FePt₃Sb₃As₃Te₂ in P2₁ was studied in DFT-HSE06, where its calculated band-gap energy equals 0.5 eV. Within HSE06+D3, CsAg in Cmcm is found to have a net magnetic moment μ of 0.0 μB per atom. Mg₂Ni₃Al₂ in I4/mmm was studied in DFT-r2SCAN, where its incompressibility equals 98 GPa. Within r2SCAN+rVV10, the (01-13) surface of Cd3TeSe2 in P3m1 is found to have a surface energy of 0.5 J/m². Within DFT-r2SCAN, Sc₂WOs₃(112̄0) in P3̄m1 is found to have a surface energy of 2.7 J/m². Ni₅OF₈ in C2/m was studied in r2SCAN+U, where its density equals 4.87 g/cm^3 and its energy above the convex hull of competing phases equals 50 meV per atom. SrBiO3 in P21/c was studied in DD-r2SCANH with spin-orbit coupling, where its calculated band-gap energy equals 1.3 eV. Cs₂Ca₂HfNb₂O₁₀ in P2₁/c was studied in r2SCAN, for its lowest face, where its specific surface energy equals 0.07 J/m² and its ionisation potential (IP) of the facet equals 2.99 eV. Within r2SCAN+rVV10, CaRh₂B₂ in Fddd is found to have a ΔH_f of -0.7 eV atom⁻¹. La15Cu16AlO48 in Cm was studied in r2SCAN+U, where its incompressibility equals 160 GPa. Within DFT-r2SCAN, Cu2TiO3 in Pccm is found to have a modulus of rigidity (G) of 23 GPa and a Young's modulus of elasticity of 65 GPa. ThTaMoO₆ in Pna2₁ (gap: HSE06, wavelength: 589, thickness: 500) was studied in r2SCAN+U+rVV10 with independent particles and HSE06's gap, where its spread in the absorption edge across light polarizations equals 0.12 eV, its α at λ = 589 nm equals 0.00 per μm, its maximum theoretical power conversion efficiency (PCE) of a solar absorber layer 500 nm thick equals 4.3 %, its electronic contribution to the relative permittivity at the independent-particle level equals 5.06 and its Abbe coefficient equals 15.8. Within DFT-HSE06, Cs2Mg2Mo3O12 in P213 is found to have a calculated band-gap energy of 5.8 eV. Ba₃AlN₃(100) in P2₁/c was studied in the study of adsorption in HSE06 (starting from r2SCAN+rVV10's structures), where its HSE06 adsorption energy of O equals 0.39 eV, its HSE06 adsorption energy of S equals -2.14 eV and its difference in adsorption energies (O minus S) at the HSE06 level equals 2.54 eV. Within DFT-r2SCAN, orthorhombic SrRuO₃ is found to have an elongation of the equilibrium crystal habit of 1.07, a flatness of the equilibrium crystal habit of 1.03, a percentage area of the main crystallographic form in the equilibrium habit of 25 %, a mean specific surface energy of the Wulff polyhedron of 1.34 J/m², a formation energy E_f of 5 nm NPs of -1.924 eV atom⁻¹ and a degree of sphericity of the equilibrium crystal habit of 0.95. Ba₇BiCu₄Ir₄O₂₄ in P1 was studied in DFT-HSE06 (remark: the magnetic order is undecided), where its net magnetic moment μ equals 0.0 μB per atom. Cd₂Zn₂PSeSBr in P222₁ was studied in DFT-r2SCAN, where its ΔH_f equals -0.7 eV atom⁻¹. La₁₂Nb₃IO₂₈ in Pm was studied in DFT-r2SCAN, where its density equals 6.19 g/cm^3, its energy above the convex hull of competing phases equals 32 meV per atom and its cohesive energy per atom equals 6.69 eV atom⁻¹. Within r2SCAN+U, Ca₃MnFe₁₂Ti₁₆O₄₈ in Fmm2 (remark: the magnetic order is undecided) is found to have a maximum on-site magnetic moment of 4.31 μB, a saturation magnetization of 0.38 T and an energy of the lowest non-ferromagnetic order relative to the ferromagnetic state of -3 meV per magnetic atom. Within DFT-r2SCAN, the (01-15) surface of NaZr2O2 in R-3m is found to have a workfunction of 3.1 eV. AcRhSi₃ in I4mm (face: (1 0 0), rich: Si) was studied in DFT-r2SCAN, where its surface energy of the most stable (100) termination in the Si-rich limit equals 1.09 J/m². Within DFT-r2SCAN, Ni₈Pt in I4/mmm is found to have a ΔH_f of 0.0 eV atom⁻¹. Within DFT-r2SCAN, Li₂MgO₂ in P4₂/nmc is found to have a modulus of rigidity (G) of 61 GPa and a Young's modulus of elasticity of 150 GPa. CoNiSi in Pnma was studied in DFT-r2SCAN, where its V/N equals 10 Å³/atom.